Within DD-PBE0 on HSE06 geometries, Zn_Ga in GaN (charge 0, spin 1/2, about Cs symmetry, nucleus: Ga with 4 N at 1.92 to 1.96 Å, 3.28 Å from the atom with the most spin) is found to have a ⁶⁹Ga quadrupole coupling constant of -7.42 MHz and a local spin population from Voronoi analysis of 0.000 electrons. Within PBEsol on r2SCAN geometries, the model's only W atom bonded to eight W and one O in the electrode in a stack of monoclinic HfO2(010) between W(110) electrodes (remark: atoms' shifts narrowly missed their lab check; one small model of the interface) is found to have an initial-state W 4f binding energy minus its mean value inside the electrode of -0.20 eV. Scᵢ in Si (charge +1, spin 1, about C3v symmetry, nucleus: Sc with 10 Si at 2.50 to 2.82 Å, part of the defect and with the most spin) was studied in DD-PBE0 on HSE06 geometries (remark: not checked against measurements; the ground state is unsure), where its CQ(⁴⁵Sc) equals -4.86 MHz. Within ωB97X-D3(BJ), the reactant complex of the gas-phase abstraction Rh(cod)Cp + H → Rh(cyclo[CH2CH2CHCHCH2CHCHCH])Cp + H2 (doublet; cod: 1,5-cyclooctadiene) is found to have an entropy relative to the separated reactants at 298 K and 1 bar of -67.6 J/(mol K), a sum of Hirshfeld charges on the atoms of the first reactant of -0.02 e and a total spin population on the atoms of the first reactant of 0.03. Within scalar-relativistic MP2, an isolated system of one neutral phosphorus atom and one neutral xenon atom (lowest electronic state found, head-on collision, by centre-of-mass energy) (remark: not checked against measurements) is found to have a distance of closest approach at 1 eV of 2.713 Å, a distance of closest approach at 3 eV of 2.131 Å, a distance of closest approach at 10 eV of 1.751 Å, a distance of closest approach at 30 eV of 1.458 Å, a distance of closest approach at 100 eV of 1.129 Å and a distance of closest approach at 300 eV of 0.832 Å. Within ωB97M-V//ωB97X-D3(BJ), the gas-phase dissociative electron attachment e⁻ + GaHMe2 → GaMe2 + H⁻ (remark: not checked against measurements) is found to have a thermochemical onset at 0 K of 2.66 eV. an isolated pair of neutral Si and Nb atoms (lowest electronic state found, spin-unrestricted) was studied in scalar-relativistic r2SCAN, where its expectation value of S² at a separation of 1.1 Å equals 3.76, its expectation value of S² at a separation of 1.2 Å equals 3.76, its expectation value of S² at a separation of 1.3 Å equals 3.76, its expectation value of S² at a separation of 1.4 Å equals 3.76, its expectation value of S² at a separation of 1.5 Å equals 3.77 and its expectation value of S² at a separation of 1.6 Å equals 3.77. Within PBE0-D3(BJ), the gas-phase reaction Sn(NMe2)3(OH) → Sn(NMe2)3 + OH is found to have a Sn-L bond length in the reactant (L = leaving ligand, bound through O) of 1.973 Å, an overall Wiberg-Mayer bond order between the leaving ligand and the rest of the complex of 0.71, a k_rel (relaxed force constant) of the bond undergoing dissociation of 308 N/m, an atoms-in-molecules (AIM) charge on the leaving ligand in the reactant of -0.65 e and an electronic bond dissociation energy without fragment relaxation of 390 kJ mol⁻¹. Within r2SCAN+rVV10//rev-vdW-DF2, the SiN* → N* + Si* step on silicon-terminated Mo₃Si(110) (remark: the same calculation in rev-vdW-DF2 missed its lab check) is found to have an energy barrier for the surface reaction from the adsorbed initial state of 0.87 eV. The B_Si–S_O complex in low quartz (SiO₂) (charge -1, C1 symmetry, local vibrational mode: the highest of 2, in a phonon gap) was studied in DFT (r2SCAN), where its fractional contribution of the defect's boron atom to the kinetic energy of the mode equals 0.48, its modal KE fraction (nearby Si, maximum of 3 values) equals 0.19, its KE(O)/KE(mode) for O at 1.44 Å from defect B (higher ratio of 2 such atoms) equals 0.11, its fraction of the mode's kinetic energy on a nearby Si atom (2nd largest contribution among 3 such atoms) equals 0.05, its modal KE fraction (nearby Si, 3rd highest value of 3) equals 0.03 and its KE(O)/KE(mode) for O at 1.44 Å from defect B (lower ratio of 2 such atoms) equals 0.02. Within rev-vdW-DF2, surface-bound atomic fluorine on aluminum (111) (2.0 F atoms/nm², most stable site) (remark: has an imaginary mode, so a lower structure may lie near) is found to have an imaginary vibrational frequency of F in the fixed host (lowest of three modes) of 119 cm⁻¹, an imaginary vibrational frequency of F in the fixed host (middle of three modes) of 77 cm⁻¹ and a highest of the three vibrational frequencies of F (host atoms fixed) of 560 cm⁻¹. The reaction [C6H17N2Si]* + Hf(MeCp)2Me(OMe) → Me* + [C6H17N2Si]Hf(MeCp)2(OMe)* (Hf(MeCp)2Me(OMe) = methoxo(methyl)bis(methylcyclopentadienyl)hafnium) at a full inhibitor layer of bis(dimethylamino)dimethylsilane (bound by SiMe2(NMe2)2 → SiC6H17N2* + ½ H2; 1.9 per nm²) on clean Ru(0001) (1.57 nm² cell) was studied in optB88-vdW//r2SCAN+rVV10 (remark: not checked against measurements; an unconfirmed saddle), where its energy of the transition state with respect to the separated reactants equals 0.99 eV and its reaction barrier from the adsorbed state equals 2.00 eV. An In atom (neighbours O at 2.09, 2.14, 2.19, 2.19, 2.29 and 2.32 Å; nearest metal Zn at 2.93 Å) in amorphous InGaZnO4 (cooled at 3 K/ps) (defect-free, quenched sample 5) was studied in HSE06 ΔSCF on r2SCAN geometries (remark: not checked against measurements; a learned potential made the glass), where its In 3d XPS binding energy shift vs. the mean over In atoms in the defect-free film equals -0.08 eV. Within PBEsol ΔSCF on r2SCAN geometries, the N_O–W_Hf complex in ordered Hf₀.₅Zr₀.₅O₂ [Pc, No. 7] (polar orthorhombic phase, Hf and Zr in alternate (001) planes, charge +1, on the O site with 2 Hf at 2.04 to 2.13 Å and 1 Zr at 2.17 Å, atom: N with 1 W at 1.76 Å, 1 Hf at 2.30 Å and 1 Zr at 2.34 Å, part of the defect) (remark: such values missed their lab check) is found to have a N 1s core-level shift with respect to N_O in the -1 charge state of 1.53 eV. Within PBE0-D3(BJ)//ωB97X-D3(BJ), dissociative ionization of gaseous RhHCl₂ into RhCl₂ + H⁺ + 2 e⁻ by electron impact (remark: not checked against measurements; a ground state's spin is unsure) is found to have a thermochemical onset at 0 K of 15.90 eV. Within PBE0-D3(BJ)//ωB97X-D3(BJ), the gas-phase dissociative electron attachment e⁻ + MoF5(NHMe) → MoF4(NHMe) + F⁻ (remark: not checked against measurements) is found to have a thermochemical onset at 0 K of -0.04 eV.